Simulation summary

Within LDA, Zn3HfLi2 (P4/mmm) is found to have a density of states within about 0.4 eV of the Fermi level of 0.470 states/eV per atom.
Within PET-OMAD-S (machine-learned potential), MgNb2B6 (P6/mmm) is found to have a formation energy of -0.61 eV per atom.
Within r²SCAN, Mg3Pd2AuGa3 (P-62m) is found to have a formation energy of -0.51 eV per atom.
Al2PtCo (Pmc21) was studied in PBEsol, where its lowest optical phonon at the zone centre (negative if imaginary) equals 65.44 cm⁻¹, its electron-phonon coupling constant λ equals 0.313 and its electrons' mean free path at 300 K equals 7.035 nm.